Computed values

- FeRh3O6 [R3]: r2SCAN+U theoretical direct gap Eg^dir 1.14 eV
- trigonal La2K3O4 (0001) surface [P-3m1]: r²SCAN surface energy 0.30 J/m2